Crystal, Space group, Case, Functional, Remark, Isotropic ¹⁸¹Ta hyperfine coupling a [MHz]
orthorhombic HfO2 (hafnium oxide), #29, "Al–Ta defect pair (Al_Hf–Ta_Hf), charge +1, spin 1/2, about C1 symmetry, nucleus: Ta with 7 O at 1.93 to 2.26 Å, part of the defect, 4.19 Å from the atom with the most spin", DD-PBE0 on HSE06 geometries, transition-metal guests' couplings missed their lab check; the PAW potential made test molecules' isotropic parts too large; the electron may be partly the host's own; the isotropic part lacks core polarization, -0.10